| crystal | space group | functional | result | lab value |
|---|---|---|---|---|
| cubic Zr4Co2N | #227 | r2SCAN | magnetization M 0.00 μB per atom | - |
| triclinic KNd(SO4)2 | #2 | r²SCAN+rVV10 | density 4.03 g/cm^3; energy relative to the most stable decomposition products -41 meV per atom | density = 3.7 g/cm³ (triclinic, pycnometry) |